{"compound": "orthorhombic TaIr", "space_group": "Pmma", "system": "W_Ir (site 1 of 2), site fraction 1/12", "method": "GGA-PBEsol", "average DOS within approximately ±0.4 eV of the Fermi level [states/eV per atom]": 0.778}
{"compound": "trigonal VNbCSn", "space_group": "P-3m1", "system": "H_i^{0}, 32 atoms per supercell, pure elements as reference", "method": "PET-OMat-S (machine-learned potential)", "formation energy [eV]": 0.79}
{"compound": "tetragonal Ga2TeSe4", "space_group": "I4/m", "method": "GGA-PBEsol", "computed band gap [eV]": 1.34}
{"compound": "hexagonal RbMo3Se3(0001)", "space_group": "P63/m", "system": "11.2 Å slab", "method": "r2SCAN+D3(BJ)-ATM", "vacuum work function [eV]": 4.35}
{"compound": "monoclinic Ag2ZnSiO4", "space_group": "Pc", "method": "TPSSh", "computed largest energy gap near the Fermi level [eV]": 1.511, "computed highest occupied to lowest unoccupied eigenvalue gap [eV]": 1.511}
{"compound": "rhombohedral In3Ga4P5As2", "space_group": "R3m", "system": "Zn_Ga (site 3 of 4), site fraction 1/12", "method": "GGA-PBEsol", "remark": "doubtful: it relaxed to a cell whose proportions differ from the given one's by over 8%", "computed largest energy gap near the Fermi level [eV]": 0.340, "computed highest occupied to lowest unoccupied eigenvalue gap [eV]": 0.000}
{"compound": "monoclinic CrZn4Ir4", "space_group": "Cm", "method": "GGA-PBEsol", "mean atomic volume [A^3/atom]": 13.5}
{"compound": "sudovikovite (platinum(IV) selenide)", "system": "Te_Pt, site fraction 1/9", "method": "GFN1-xTB (tight binding)", "average DOS within approximately ±0.4 eV of the Fermi level [states/eV per atom]": 0.469}
{"compound": "tetragonal SrSc4Zn5(110)", "space_group": "P4/mmm", "system": "9.6 Å slab", "method": "r2SCAN+SOC", "vacuum work function [eV]": 3.49}
{"compound": "trigonal SrSiV2O8(10-10)", "space_group": "P-3", "system": "13.8 Å slab", "method": "HISS", "ionization potential [eV]": 10.06}
{"compound": "orthorhombic Cu2AlTeSe2(100)", "space_group": "Cmc21", "system": "11.8 Å slab", "method": "MACE-MPA-0 (machine-learned potential)", "surface formation energy [J/m²]": 0.18}
{"compound": "BaCu2GeSe4", "space_group": "P3121", "method": "SCAN", "remark": "doubtful: it includes the strain energy of another functional's geometry", "formation enthalpy [eV/atom]": -0.81}
{"compound": "orthorhombic CdHg6SeS6", "space_group": "Imm2", "method": "GGA-PBEsol", "B0 [GPa]": 59}
{"compound": "YAgPd6O8", "space_group": "Pm-3", "system": "neutral O interstitial, 32-atom cell", "method": "HSE", "computed highest occupied to lowest unoccupied eigenvalue gap [eV]": 0.000}
{"compound": "FePt4", "space_group": "R-3m", "system": "(10-11) surface, 9.4 Å film", "method": "r²SCAN", "average nearest-neighbor distance ⟨dNN⟩ [Å]": 2.602, "film thickness (nucleus to nucleus) [Å]": 9.083, "minimum distance between any two atoms [Å]": 2.546}
{"compound": "triclinic Au2GeBi2(010)", "space_group": "P-1", "system": "6.0 Å slab", "method": "DFT-LDA", "vacuum work function [eV]": 4.47}